DFT results

At the AMSET without the carriers' screening of phonons (r2SCAN's bands fitted to HSE06's, with spin-orbit coupling) level, Ag2ZnGeTe4 (space group I-4) (temperature: 900, bands: hse06, carriers: holes, doping: 19) shows a polar optical phonon scattering rate of holes in the pure crystal at 900 K of 59.2 per ps and a thermoelectric power from AMSET for 10¹⁹ holes/cm³ at 900 K of 399 μV K⁻¹.